Simulation summary

W7Ge2 (I4/mmm, No. 139)
functional: DFT (r2SCAN)
net moment: 0.0 μB/atom

Os5MnHf6 (Immm, No. 71)
functional: DFT (r2SCAN)
net moment: 0.0 μB/atom

Li6TeS2 (P-31m, No. 162)
functional: hybrid DFT (HSE06)
net moment: 0.0 μB/atom

ZrCuCaLiF8 (I-4, No. 82)
functional: hybrid DFT (HSE06)
net moment: 0.0 μB/atom

TcCs2O3F3 (P63mc, No. 186)
functional: DFT (r2SCAN)
net moment: 0.0 μB/atom

Zn3Ba4Ge20 (Pm-3n, No. 223)
functional: DFT (r2SCAN)
net moment: 0.0 μB/atom

Sc3SiSb (I4/mmm, No. 139)
functional: DFT (r2SCAN)
remark: the magnetic order is undecided
net moment: 0.0 μB/atom

BaSiP2 (I-42d)
functional: r²SCAN+rVV10
net moment: 0.0 μB/atom